DFT results

Q: What does r2SCAN give for BiPtCa in F-43m, no. 216?
A: The lowest principal value of ρ_e-ph at 300 K from the r2SCAN functional is 35.08 μΩ cm.

Task: estimate the r2SCAN, of the electrons alone, at long wavelengths result for CuNa2SbCl6 in R3, no. 146.
Answer: optical birefringence 0.111 and refractive index (RI) 1.876